With ωB97M-V/C-PCM//B3LYP-D4, we obtain for the reaction of SiF₃-OPO(OH)₂ (phosphosilicate glass model cluster) with OH⁻ in water to break the Si–O bond (extra explicit waters: 3, etchant: 1 M, mechanism: associative) (remark: this method missed its lab check; the change with temperature is unreliable) a log10 of the Eyring rate constant per bond (s⁻¹) at 80 °C and 1 M etchant of 8.7. With r2SCAN-D4/SMD//B3LYP-D4, we obtain for the aqueous oxidation of the Si-H bond of Si(BH3⁻)(SiH3)(OH)-H (a cluster model of silicon with boron) by HO2⁻ (explicit solvation by 3 extra waters, 1 molar etchant, oxidation in more than one elementary step) (remark: this method missed its lab check; the change with temperature is unreliable; continuum solvation is poor at so high a charge) a log10 of the Eyring rate constant per bond (s⁻¹) at 80 °C and 1 M etchant of 3.4. Calculations on the silicon nitride wet-etch step in which water, aided by H₃PO₄, cleaves the Si-N bond of the model cluster Si(NHSiH₃)₂(NH₂)-NH₂ in aqueous solution (extra explicit waters: 3, etchant: 1 M, mechanism: associative) with LC-ωPBE-D3(BJ)/SMD//B3LYP-D4 (remark: this method missed its lab check; the change with temperature is unreliable; ωB97M-V's Si-N barriers are far below those from measured etch rates) yield a log10 of the Eyring rate constant per bond (s⁻¹) at 80 °C and 1 M etchant of 1.8 and a log10 of the Eyring rate constant per bond (s⁻¹) at 160 °C and 1 M etchant of 4.0. Calculations on the aqueous cleavage of the Ga-O bond of Ga(OH)2(H2O)-OZn(OH)(H2O)2 (a cluster model of an oxide of In, Ga, Zn or Sn, such as IGZO or ITO) by water (hydrolysis in pure water, 3 additional explicit water molecules) with LC-ωPBE-D3(BJ)/SMD//B3LYP-D4 (remark: this method missed its lab check; the change with temperature is unreliable; the metal has fewer neighbors than in many solids, so may react far more easily than its film; the metal may hold too few waters; ωB97M-V's barriers on metals are below measured ones; forms with a further bridge, which can be much lower, were left out) yield a log10 of the reaction rate per bond in 1/s from the Eyring equation for pure water at 80 °C of 4.6 and a log10 of the reaction rate per bond in 1/s from the Eyring equation for pure water at 160 °C of 4.4. With ωB97M-V/C-PCM//B3LYP-D4, we obtain for aqueous-phase scission of the germanium–oxygen bond in GeH₂(SiH₃)-OH (a molecular model for SiGe) by HF (extra explicit waters: 3, etchant: 1 M, mechanism: associative) (remark: this method missed its lab check; the change with temperature is unreliable) a log10 of the Eyring rate constant per bond (s⁻¹) at 80 °C and 1 M etchant of 1.0. Calculations on aqueous-phase scission of the gallium–phosphorus bond in GaCl₂(H₂O)-PH₂ (a molecular model for GaP) by HF (3 additional explicit H₂O, etchant at 1 mol L⁻¹, path starting with binding of the new group at the metal center) with PBE0-D3(BJ)/SMD//B3LYP-D4 (remark: this method missed its lab check; the change with temperature is unreliable; the metal has fewer neighbors than in many solids, so may react far more easily than its film; the metal may hold too few waters; ωB97M-V's barriers on metals are below measured ones) yield a log10 of the Eyring rate constant per bond (s⁻¹) at 80 °C and 1 M etchant of 6.8. With DLPNO-CCSD(T)/CBS//B3LYP-D4 plus ωB97M-V/SMD solvation, we obtain for the reaction of the F⁻ anion with the silicon nitride model compound Si(NH₂)(OH)₂-NHSiH₃ to break the Si–N bond under aqueous conditions (extra explicit waters: 3, etchant: 1 M, mechanism: associative) (remark: this method missed its lab check; the change with temperature is unreliable; ωB97M-V's Si-N barriers are far below those from measured etch rates) a log10 of the Eyring rate constant per bond (s⁻¹) at 80 °C and 1 M etchant of 0.2. Calculations on the aqueous cleavage of the Si-Si bond of Si(OSiH3)(SiH3)(OH)-SiH3 (a cluster model of silicon with oxygen) by F⁻ (3 further explicit waters, etchant at 1 mol/L, associative path) with DLPNO-CCSD(T)/CBS//B3LYP-D4 plus ωB97M-V/SMD solvation (remark: this method missed its lab check; the change with temperature is unreliable) yield a log10 of the Eyring rate constant per bond (s⁻¹) at 80 °C and 1 M etchant of 3.0. With LC-ωPBE-D3(BJ)/SMD//B3LYP-D4, we obtain for aqueous-phase scission of the niobium–oxygen bond in NbO(OH)₂-ONbO(OH)₂ (a molecular model for Nb₂O₅) by H₃PO₄ (3 additional explicit H₂O, etchant at 1 mol L⁻¹, path starting with binding of the new group at the metal center) (remark: this method missed its lab check; the change with temperature is unreliable; rough, as its top isn't a saddle; the metal has fewer neighbors than in many solids, so may react far more easily than its film; the metal may hold too few waters; ωB97M-V's barriers on metals are below measured ones; forms with a further bridge, which can be much lower, were left out) a log10 of the Eyring rate constant per bond (s⁻¹) at 80 °C and 1 M etchant of 6.5 and a log10 of the Eyring rate constant per bond (s⁻¹) at 160 °C and 1 M etchant of 7.6. Calculations on the aqueous cleavage of the Ge-Si bond of Ge(SiH3)(OH)2-SiH3 (a cluster model of SiGe) by acid hydrolysis with H3O⁺ (3 further explicit waters, etchant at 1 mol/L, direct path with no adduct) with LC-ωPBE-D3(BJ)/SMD//B3LYP-D4 (remark: this method missed its lab check; the change with temperature is unreliable; probably too high, as the hydronium must stay beside the bond; ωB97M-V's barriers for Ge and SiGe are far above those from measured etch rates) yield a log10 of the Eyring rate constant per bond (s⁻¹) at 80 °C and 1 M etchant of -19.3 and a log10 of the Eyring rate constant per bond (s⁻¹) at 160 °C and 1 M etchant of -15.4. Calculations on the aqueous cleavage of the Si-Ge bond of Si(OSiH3)(GeH3)2-GeH3 (a cluster model of SiGe under its native oxide) by water (3 further explicit waters, in pure water, direct path with no adduct) with PBE0-D3(BJ)/SMD//B3LYP-D4 (remark: this method missed its lab check; the change with temperature is unreliable; ωB97M-V's barriers for Ge and SiGe are far above those from measured etch rates) yield a log10 of the reaction rate per bond in 1/s from the Eyring equation for pure water at 80 °C of -0.9 and a log10 of the reaction rate per bond in 1/s from the Eyring equation for pure water at 160 °C of 0.1. With ωB97M-V/C-PCM//B3LYP-D4, we obtain for HF₂⁻-induced Si–N bond scission at the Si(NH₂)₂-NH unit of the silicon nitride model ring Si(NH₂)₂NH(SiH₂NH) in water (extra explicit waters: 3, etchant: 1 M, mechanism: associative) (remark: this method missed its lab check; the change with temperature is unreliable; ωB97M-V's Si-N barriers are far below those from measured etch rates) a log10 of the Eyring rate constant per bond (s⁻¹) at 80 °C and 1 M etchant of 3.6.